AlCl3 adsorbed on amorphous SiO2 with 2.1 OSiMe3 and 2.1 OH per nm² (coverage 0.69 per nm², intact) was studied in r2SCAN+rVV10 (remark: distant slab atoms move, so it may depend on the cell's size; one small patch, and a learned potential made the glass; the surface is metastable, as it has a lower form), where its minimum Al-O distance between adsorbate Al and surface O equals 1.85 Å, its shortest O-H···Cl hydrogen bond length, from surface H to acceptor Cl equals 2.18 Å and its largest change in Al–Cl bond distance upon adsorption equals 0.061 Å.
Within ωB97M-V//ωB97X-D3(BJ), the gas-phase dissociation Ru(EtCp)(CO)⁻ → Ru(CO)⁻ + EtCp (remark: not checked against measurements) is found to have a 0 K dissociation energy of 3.73 eV.
Within transition-state theory with Eckart tunneling on PW6B95-D3(BJ)//ωB97X-D3(BJ), the gas-phase abstraction CuI + CH3 → Cu + CH3I (remark: not checked against measurements) is found to have a log10(k∞/cm³ molecule⁻¹ s⁻¹) at 100 °C of -15.3, a log10(k∞/cm³ molecule⁻¹ s⁻¹) at 200 °C of -14.5, a log10(k∞/cm³ molecule⁻¹ s⁻¹) at 300 °C of -14.1 and a log10(k∞/cm³ molecule⁻¹ s⁻¹) at 400 °C of -13.8.
Within HSE06 hybrid DFT, fluorine interstitial (F_i) in a-InGaZnO4 quenched at a rate of 3 K/ps (mean over sites, Fermi level at the conduction band minimum, against ½F2) (remark: a learned potential made the glass; not checked against measurements) is found to have an energy required to form the defect in charge state -1 of -2.99 eV.
Within scalar-relativistic CCSD(T), the rubidium–barium neutral-atom pair in isolation (lowest electronic state found, head-on collision, by centre-of-mass energy) (remark: not checked against measurements; less sure, as one determinant describes the pair poorly) is found to have a distance of closest approach at 3000 eV of 0.4955 Å.
Within HSE06-D3(BJ)//r2SCAN+rVV10, the reaction Sn (adatom) + Al (top layer) → Sn (top layer) + Al (adatom) (an adatom's exchange into the top layer) on AlAs(110) surface without adsorbates (1.36 nm² cell) (remark: not checked against measurements) is found to have a reaction energy (ΔE_rxn) of 0.61 eV.
Al occupying Ni sites at a symmetric tilt boundary in CsCl-type NiAl (Σ = 5, boundary plane (210), tilt axis [001]) (2.73 solute atoms per nm²) was studied in LAK + Landauer transport (remark: the same calculation in r2SCAN missed its lab check on pure metals' clean boundaries; may not be converged), where its excess specific resistance relative to the clean boundary equals 0.168 fΩ m², its area-specific resistance equals 1.02 fΩ m², its average reflection probability R equals 50.8 % and its conductance per area from the Landauer formula equals 0.4990 ×10¹⁵ S/m².
Within r2SCAN + T-matrix and Boltzmann transport, an O atom occupying a N lattice site in 2H-AlN (charge -1, O relaxed off the site, no free-carrier scattering, 1e20 defects/cm³) (remark: this method missed its lab check on dopants that give free carriers; the defect's scattering is probably a little low) is found to have a phonon thermal conductivity normal to the c-axis at 300 K of 117 W/mK and a κL ∥ c at 300 K of 123 W/mK.
solid Cu4(C3H5O2)3(O2CCF3) (C3H5O2 has SMILES CCC(=O)[O-]) (molecular crystal, space group P-1, 2 formula units per primitive cell, an ordered model of a disordered crystal) was studied in r2SCAN-D4//rev-vdW-DF2 (remark: the same calculation in rev-vdW-DF2 missed its lab check on differences between like compounds), where its electronic sublimation energy (no vibrational corrections) equals 195.5 kJ/mol, its estimated sublimation enthalpy ΔH_sub at 298 K (static ΔE_sub − 2RT) equals 190.5 kJ/mol and its D4 vdW part of the vibrationless sublimation energy equals 98.6 kJ/mol.
Within HSE06+rVV10 on r2SCAN+rVV10 geometries, Ag adatom on free-standing 1L 1H-MoS2 with one top-face S atom exchanged for O (remark: not checked against measurements) is found to have an activation energy for passing through the sheet from above, starting from the landing site of 5.78 eV and an energy barrier for penetration through the sheet from below, measured from the landing site of 5.71 eV.
tetragonal (P42/nmc) ZrO2 with La on 3.12% of the cation sites, Ga on 3.12% of the cation sites and compensating vacancies on 1.56% of the O sites (stress-free, one quasi-random Zr30LaGaO63 cell) was studied in r2SCAN+rVV10, where its V/N_cation equals 33.78 Å^3.
A surface Ru atom (bonded to 9 Ru, and to I of the adsorbate; level with the adsorbate-free surface's top heavy atom; one of 3 alike) beside intact adsorbed EtI on Ru(0001) (clean surface) (coverage 0.99 per nm²) was studied in RPBE ΔSCF on r2SCAN+rVV10 geometries (remark: its lab check passed, but had no case like this; at best metastable, as a reacted form is lower), where its EB(Ru 3d5/2) (EF = 0, calibrated to one experimental line) equals 279.70 eV and its Ru 3d5/2 BE shift from the substrate signal equals -0.30 eV.
Within ωB97M-V without VV10//ωB97X-D3(BJ), gaseous AlCl(NMe2)2 (name: chlorobis(dimethylamido)aluminium) is found to have a total dipole moment of 2.12 D.
Within r2SCAN + Boltzmann transport with a constant mean free path, Cu9LaMg2 (No. 194) (r2SCAN structure) (remark: not checked against measurements) is found to have a three-axis average of the transverse orbital MR at a field-mean free path product of 100 T nm of 9.2 %, a three-axis average of the transverse orbital MR at a field-mean free path product of 1000 T nm of 160 %, a relative resistivity change from orbital motion in a longitudinal magnetic field, averaged over three axes at Bℓ = 100 T nm of 3.1 % and a relative resistivity change from orbital motion in a longitudinal magnetic field, averaged over three axes at Bℓ = 1000 T nm of 37 %.
An O atom (bonded to 1 In, 1 Ga and 1 Zn; 2.86 Å from the defect) at an O vacancy (charge 0; the missing O was bonded to 4 In; nearest metals In at 1.7 Å, In at 1.9 Å, In at 2.4 Å, In at 2.7 Å and In at 3.6 Å) in In-Ga-Zn oxide (amorphous, 2:1:1 metal atomic ratio) was studied in r2SCAN meta-GGA (remark: such values missed their lab check; a learned potential made the glass), where its nuclear quadrupole coupling constant C_Q of ¹⁷O equals 2.75 MHz and its asymmetry parameter of the nuclear quadrupole interaction equals 0.78.
The removal of one surface atom as H2O(g) on initially clean MgO(100) with 11.4 adsorbed HCl molecules per nm² (1.41 nm² cell) was studied in HSE06//r2SCAN+rVV10 (remark: not checked against measurements; a rebuilt layer, which a real surface needn't reach; an upper bound), where its lowest-energy removal cost among the sites examined, any ligands taken off the surface equals 0.92 eV.
Within vdW-DF2, MeCN adsorbed on bare Cu(111) (coverage 1.14 per nm², intact) is found to have a minimum N-Cu distance between adsorbate N and surface Cu of 2.18 Å.
When Nb2O5 (phase not stated) is measured, the formation enthalpy is -1901 kJ/mol (298 K). Within rev-vdW-DF2, zeta-Nb2O5 (remark: not checked against measurements; has imaginary modes) is found to have an E_form of -2.80 eV atom⁻¹.
atomic H adsorbed on fluorinated bixbyite In2O3(111), with 3.4 bridging F per nm² (coverage 0.56 per nm²) was studied in rev-vdW-DF2//r2SCAN+rVV10 (remark: not checked against measurements; a self-trapped state could be lower; the gap nearly closes, so it's sensitive to the cell and method), where its adsorbate binding energy Eb (more negative = stronger binding) equals -3.32 eV and its ΔE_ads relative to ½ H2(g) equals -0.89 eV.
Within HSE06 on r2SCAN geometries, an H atom (neighbours Ga at 1.61 Å (which has 3 O), Zn at 1.84 Å (4 O), Zn at 2.18 Å (4 O); nearest O at 2.39 and 2.49 Å) at an O vacancy holding one H (charge -1; as H on metal; the missing O was bonded to 1 Ga and 2 Zn; nearest metals Zn at 1.6 Å, Zn at 1.9 Å, Ga at 2.0 Å, Zn at 2.9 Å and Ga at 3.3 Å) in In-Ga-Zn oxide (amorphous, 1:1:2 metal atomic ratio) (remark: such values missed their lab check, which had only other elements; a learned potential made the glass; it may ionize in a larger cell; metals trap two of the electrons, and in HSE06 such forms are almost never as stable as charge +1) is found to have a ²H QCC (C_Q) of 0.067 MHz and an asymmetry parameter of the nuclear quadrupole interaction of 0.43.
Within transition-state theory on optB88-vdW//r2SCAN+rVV10 (no better than guessing on published processes), the initial uptake of bis(ethylcyclopentadienyl)ruthenium after the inhibitor hexamethyldisilazane (100 Pa; a full layer wherever it stays) on bare Ru(0001) versus amorphous SiO2 with 4.1 OH per nm² (precursor at 10 Pa) (remark: r2SCAN+rVV10 missed its lab check on sticking probabilities; first steps on ideal surfaces, not a film's selectivity; one patch of a glass that a learned potential made; the reference surface relaxed to a lower form; the slab has a lower form; this approach missed its lab check on selectivity; uptake on Ru(0001) is rough; uptake on SiO2 is rough) is found to have a log10 uptake rate on Ru(0001) minus log10 uptake rate on SiO2 at 150 °C of 40.9 and a log10 uptake rate on Ru(0001) minus log10 uptake rate on SiO2 at 250 °C of 33.4.
B2 CdSr (r2SCAN structure) was studied in HSE06 + Boltzmann transport with a constant mean free path (remark: not checked against measurements), where its three-axis average of the transverse orbital MR at a field-mean free path product of 100 T nm equals 1.5 %, its three-axis average of the transverse orbital MR at a field-mean free path product of 1000 T nm equals 32 %, its relative resistivity change from orbital motion in a longitudinal magnetic field, averaged over three axes at Bℓ = 100 T nm equals 0.37 % and its relative resistivity change from orbital motion in a longitudinal magnetic field, averaged over three axes at Bℓ = 1000 T nm equals 6.9 %.
A Sb atom occupying a Si lattice site in N2OSi2 (No. 36) (in its lowest form at each charge) was studied in r2SCAN meta-GGA (remark: not checked against measurements), where its Ω_rel for q = -1 with EF at the valence-band maximum equals 16.8 Å^3, its ΔV_rel (q = -1, EF = EC) equals 6.1 Å^3, its dE_f/dε_∥ ((001) biaxial strain, tension positive, charge state -1, EF = E_VBM) equals -285 meV/% and its linear coefficient of E_f(ε) for uniaxial stress in the [100] direction, ε > 0 in tension, charge state -1, εF at the VBM equals -175 meV/%.
the gas-phase ligand-exchange TS for WF6 + SiH2Cl2 → WClF5 + SiH2ClF (singlet path) was studied in ωB97X-D3(BJ), where its d(W–F) of the breaking bond equals 2.15 Å, its MBO(W–F) for the breaking bond equals 0.41, its d(Si–Cl) of the breaking bond equals 2.37 Å, its MBO(Si–Cl) for the breaking bond equals 0.59, its d(W–Cl) of the forming bond equals 2.49 Å and its Mayer bond order of the incipient W···Cl bond equals 0.67.